Calculated properties

According to r2SCAN+rVV10, the ligand transfer F* + Si(CH3)3(NMe2) → NMe2* + SiF(CH3)3, which hands NMe2 to a top Mg atom (originally bonded to 5 F) on (110) surface of MgF$_2$ (cell area 1.58 nm²) has a r(N-Mg) at the TS, bond formed of 2.09 Å, a r(Si-F) at the TS, bond formed of 1.76 Å, a r(Si-N) at the TS, bond broken of 2.75 Å, a F–Mg distance at the saddle point, shorter of two bonds broken by the reaction of 2.11 Å, a F-Mg distance at the transition state, a bond that the reaction breaks, longer of two of 2.14 Å and a minimum possible magnitude of the TS imaginary frequency of 76 cm^-1.